SnPbGeCSi8 (P1) / DFT-PBEsol / electronic DOS in a window of about ±0.4 eV centered on the Fermi energy 0.153 states/eV per atom / highest zone-center phonon frequency of the computed cell 703.1 cm⁻¹ / mixing enthalpy with respect to P1 SnPbGe2Si8 and P1 SnPbC2Si8 26.04 meV per atom
CaMgO2 (Pmmn), +0.8% biaxial strain in the (001) plane / DFT-r2SCAN (remark: without LO-TO splitting) / highest-frequency Γ mode without LO–TO splitting 542 cm⁻¹
NiSc2S4 (nickel scandium sulfide) (C2/m) / optB86b-vdW (remark: not the ground state; doubtful: it includes the strain energy of another functional's geometry) / formation energy from the elements -1.47 eV per atom
Ta-Cu compound Ta5Cu (Cmmm) / AM05 / electronic DOS in a window of about ±0.2 eV centered on the Fermi energy 0.715 states/eV per atom